Compound & Symmetry & Case & Method & Ionisation energy [eV] \\
\hline
ordered CsBr$_{0.5}$Cl$_{0.5}$ (11-20) surface & R-3m & 7.5-Å-thick slab & HSE06@PBE & 6.12 \\